DFT results

## AlSb (F-43m), Cd on Al's site
r2SCAN+rVV10 with HSE06 band edges results
remark: a further charge may be stable; this method missed its lab check
most positive stable charge state: 0.00 e
lowest stable net charge: -1 e

## the reaction Sc(Me-amd)3* → Sc(Me-amd)2* + Me-amd* on Al/Sc-terminated Al3Sc(111) precovered with 3.4 C2H5 per nm², 2.03 nm² cell, Me-amd: N,N'-dimethylacetamidinate
RPBE//rev-vdW-DF2 results
remark: the saddle has no imaginary mode on a rigid slab
saddle-point energy with respect to the gaseous reactant: 3.18 eV
difference in gas-referenced transition-state energy between the covered and clean surfaces (covered − clean): 2.80 eV

## otherwise bare amorphous InGaZnO4 slab carrying 3.4 adsorbed HF per nm², removal of one surface atom as GaF3(g), 1.16 nm² cell
rev-vdW-DF2//r2SCAN+rVV10 results
remark: not checked against measurements; a rebuilt layer, which a real surface needn't reach; an upper bound; one patch of a glass that a learned potential made
removal energy at the easiest site found, with any ligands taken from the surface: 5.83 eV

## clean (-111) facet of m-ZrO2, reaction Zr(tfac)2* + Htfac(g) → Zr(tfac)3* + H* (on O) (tfac = trifluoroacetylacetonate) at a top Zr atom (originally bonded to 6 O), 1.33 nm² cell
RPBE//r2SCAN+rVV10 results
remark: not checked against measurements; a state may be metastable; crowded by its periodic images; the last uptake includes an O atom's return to its site
ligand uptake energy (negative = exothermic): 0.98 eV

## a-InZnO (In:Zn = 1:5), O atom (neighbours Zn at 1.97 Å (which has 4 O), Zn at 1.98 Å (4 O), Zn at 1.99 Å (4 O), In at 2.10 Å (5 O); 3.58 Å from the defect) at an O vacancy (charge +2; the missing O was bonded to 1 In and 2 Zn; nearest metals In at 2.1 Å, Zn at 2.3 Å, Zn at 2.4 Å, Zn at 3.1 Å and Zn at 3.1 Å), 1 eV broadening, energy scale calibrated to ZnO's measured peak
r2SCAN with a full core hole results
remark: not checked against measurements; a learned potential made the glass
oxygen K-edge photoabsorption cross section at peak 1 of 2: 0.78 Mb
peak absorption cross section at the oxygen K edge (2nd peak out of 2): 1.27 Mb

## 4H-CSi, titanium incorporated on the silicon sublattice complexed with interstitial hydrogen (Ti_Si–H_i), 4H polytype, charge 0, spin 1/2, on the quasi-cubic site of Si, about Cs symmetry, nucleus: C with 3 Si at 1.84 Å and 1 Ti at 2.09 Å, 2.09 Å from the atom with the most spin
r2SCAN on HSE06 geometries results
remark: this charge is never the stable one
local spin population from Voronoi analysis: 0.027 electrons

## amorphous In-Ga-Zn oxide (In:Ga:Zn = 10:1:1), O atom (bonded to 2 In and 1 Ga; 3.85 Å from the defect) at an O vacancy (charge 0; the missing O was bonded to 4 In; nearest metals In at 1.8 Å, In at 2.0 Å, In at 2.4 Å, In at 2.7 Å and In at 3.9 Å)
r2SCAN meta-GGA results
remark: not checked against measurements; a learned potential made the glass; with the core hole its sign may differ
initial-state ΔBE(O 1s) vs. the O mean in the defect-free film: -0.20 eV
O 1s binding energy shift without final-state effects, relative to the same atom in the absence of the defect: -0.07 eV

## alpha-GaN, calcium incorporated on the gallium sublattice complexed with phosphorus incorporated on the nitrogen sublattice (Ca_Ga–P_N), net spin 1 μB at charge +2 and 0 μB at charge +1, in a metastable form at charge +2
HISS results
remark: it has rearranged away from the named sites; one charge is never the lowest (negative U); such barriers missed their lab check, and real ones can be far lower
hole capture barrier Eb (classical, CCD, initial charge state q = +1): 0.06 eV
hole capture barrier from Marcus theory (initial charge state +1): 0.06 eV

## W substituting for Ru at the Σ7 (321)[-111] symmetric tilt grain boundary in CsCl-type RuAl, one solute atom per 1.00 nm²
DFT (PBEsol) results
remark: not checked against measurements
solute-induced change in the work of separation per solute atom in the Rice-Wang model, lowest-energy site on either fracture surface (negative = embrittling): -0.24 eV

## Pd substituting for one Mo atom 4.0 Å beneath the stepped Mo(321) surface
r2SCAN+rVV10 on rescaled rev-vdW-DF2 geometries results
remark: the same calculation in rev-vdW-DF2 missed its lab check on pure metals
E_f(Pd_Mo) with respect to solid Pd and Mo: 0.91 eV

## reaction intermediate of Co(CH2CHCH2)(CO)3 + SiCl4 → CoCl(CO)3 + SiCl3CH2CHCH2 (ligand exchange, gas phase), singlet, whose only reacting bonds are the old Co-C and the new Co-Cl
ωB97X-D3(BJ) results
Co-C internuclear distance for the bond broken in going from reactants to products: 2.06 Å
Co–C Mayer BO (bond cleaved in the reaction): 0.97
Si-Cl internuclear distance for the bond broken in going from reactants to products: 2.77 Å
Si–Cl Mayer BO (bond cleaved in the reaction): 0.19
d(Co–Cl) for the bond formed by the reaction: 2.24 Å
Mayer bond order of the new Co–Cl bond made by the reaction: 0.90

## aqueous-phase scission of the molybdenum–oxygen bond in MoO2(OH)-OMoO2OH (a molecular model for MoO3) by HF, 4 further explicit waters, etchant at 1 mol/L, a path on which the metal first binds the new group
PBE0-D3(BJ)/SMD//B3LYP-D4 results
remark: this method missed its lab check; the metal has fewer neighbors than in many solids, so may react far more easily than its film; the metal may hold too few waters; ωB97M-V's barriers on metals are below measured ones; forms with a further bridge, which can be much lower, were left out
Gibbs free energy barrier at 25 °C (largest rise from the reactants or any preceding minimum): 50.3 kJ mol⁻¹
log₁₀(k_TST/s⁻¹) per bond (25 °C, [etchant] = 1 M): 4.0

## HCl-treated α-cristobalite SiO2(101), 4.9 single silanols and 2.5 added HCl per nm², one impact of a neutral 50 eV Ar atom, incident along the normal, aimed at a point 0.1 Å from the highest Si atom, on a line that passes 1.16 Å from H 0.5 Å above the top and 0.81 Å from O 0.1 Å below the top, slab at 0 K, depths below the host's highest atom, negative above it
r2SCAN molecular dynamics results
remark: one trajectory, not a mean
slab KE at t = 295.2 fs: 8.60 eV

## Bi (R-3m, rhombohedral), brittle cleavage parallel to the (10-11) crystallographic plane, A7 structure, cut between atomic planes 2.01 Å apart
r2SCAN+rVV10 on r2SCAN geometries results
remark: not checked against measurements
ideal work of separation W_sep to create two unrelaxed surfaces: 1.489 J/m2
rigid-block cohesive strength estimated at the separation of maximum traction in r2SCAN: 7.51 GPa

## a-InZnO (In:Zn = 1:3), In atom (bonded to 5 O; 3.27 Å from the defect) at an O vacancy (charge +2; the missing O was bonded to 1 In and 3 Zn; nearest metals Zn at 2.1 Å, Zn at 2.1 Å, In at 2.5 Å, Zn at 2.8 Å and In at 3.3 Å)
r2SCAN meta-GGA results
remark: not checked against measurements; a learned potential made the glass; without the cell's charged background, about 0.2 eV higher per unit of positive charge; with the core hole its sign may differ
initial-state ΔBE(In 1s) vs. the In mean in the defect-free film: 0.08 eV
In 1s binding energy shift without final-state effects, relative to the same atom in the absence of the defect: -0.01 eV

## W_Ga with an additional H near the a-SiO2/a-InGaZnO4 interface, model 2, 1.8 Å into the amorphous InGaZnO4 from interface 1
HSE06 hybrid DFT results
remark: one site in one model; the passivant doesn't stay bonded at the defect
total spin magnetic moment (q = +4): 0.00 Bohr magnetons

## wurtzite AlN (P63mc, hexagonal), manganese incorporated on the aluminum sublattice (Mn_Al), charge -1, spin 5/2, about C3v symmetry, nucleus: Al with 4 N at 1.84 to 1.91 Å, 3.12 Å from the atom with the most spin, mean of 6 alike
HSE06 hybrid DFT results
quadrupole coupling constant CQ(²⁷Al): -4.60 MHz
asymmetry parameter of the electric-field-gradient (EFG) tensor: 0.46
local spin population from Voronoi analysis: 0.011 electrons
s contribution to the site's PAW-sphere spin magnetisation: 0.002 electrons
p-orbital spin population in the atom's PAW sphere: 0.002 electrons
integrated d spin density inside the atomic PAW sphere: 0.002 electrons

## Si–Si bond breaking by HF attack on Si(OH)3-Si(SiH3)3 in water (cluster model for Si), 3 further explicit waters, etchant at 1 mol/L, associative path
PBE0-D3(BJ)/SMD//B3LYP-D4 results
remark: this method missed its lab check; the change with temperature is unreliable
log₁₀(k_TST/s⁻¹) per bond (80 °C, [etchant] = 1 M): 3.1

## Ir(111) surface with a 1/4 ML (2×2) oxygen overlayer in fcc hollow sites, Si atom (bonded to C and 3 Cl) of intact adsorbed SiMeCl3, coverage 0.98 per nm²
RPBE ΔSCF on r2SCAN+rVV10 geometries results
remark: its lab check passed, but had no case like this; at best metastable, as a reacted form is lower
Si 2p3/2 core-level binding energy relative to EF (calibrated against one experimental peak): 102.41 eV

## gas-phase ligand exchange Sc(Me-amd)Cp2 + AlH3 → ScHCp2 + AlH2(Me-amd), Me-amd: N,N'-dimethylacetamidinate
collision-limit rate theory on ωB97M-V//ωB97X-D3(BJ) results
remark: not checked against measurements; no saddle was found, and the real rate may be far lower; one step's saddle wasn't found in DFT; the pair may be trapped as a complex
log10 P_rxn per collision (upper limit, 100 °C, high-P limit): -0.1
log10 P_rxn per collision (upper limit, 200 °C, high-P limit): -0.1
log10 P_rxn per collision (upper limit, 300 °C, high-P limit): -0.1

## nitrogen-vacancy–hydrogen complex near the interface of Si3N4-capped polar Al0.25Ga0.75N, 1.4 Å into the Al0.25Ga0.75N from interface 1, the metal face, (0001), of Al0.25Ga0.75N against Si3N4
r2SCAN meta-GGA results
remark: one site in one model; the passivant doesn't stay bonded at the defect; its depth differs with its charge; not checked against measurements
Eb (>0 bound) vs. interstitial H at 5.8 Å in Al0.25Ga0.75N, EF = E_VBM(Al0.25Ga0.75N): 0.50 eV
binding energy (positive if bound) relative to interstitial H 5.8 Å into the Al0.25Ga0.75N, Fermi level at mid-gap of Al0.25Ga0.75N: 0.67 eV

## Ge4SeS3 (P-1), interstitial Ni, an ordered alloy
r2SCAN+rVV10 results
remark: this charge state isn't settled
shortest Ni–Ge bond length, q = +2: 2.32 Å

## extra O atom at an interstitial site near the amorphous ZrO2/amorphous SiO2 interface, 0.4 Å into the amorphous ZrO2 from interface 1, bonded to 1 O + 1 Zr at charge +2, bonded to 1 Si + 1 Zr at charge -2
HSE06 hybrid DFT results
remark: one site in one model; a metastable level; includes a wider rearrangement of the stack; not converged with the cell's size; this method missed its lab check; includes rebonding
total mass-weighted displacement, 0/-1: 14.9 amu^½ Å

## amorphous In-Ga-Zn oxide (In:Ga:Zn = 1:3:6), H atom (neighbours Zn at 1.64 Å (which has 3 O), Zn at 1.70 Å (3 O); nearest O at 2.42 and 2.64 Å) at interstitial H (charge -1; as H on metal; nearest metals Zn at 1.6 Å, Zn at 1.7 Å, Zn at 2.9 Å, Zn at 3.1 Å and Zn at 3.2 Å)
r2SCAN meta-GGA results
remark: such values missed their lab check, which had only other elements; a learned potential made the glass; usually not the lowest form at this charge; includes a lasting rearrangement of the glass; the sign means little, as η is near 1
²H NMR quadrupolar coupling parameter C_Q: 0.045 MHz
EFG tensor asymmetry: 0.96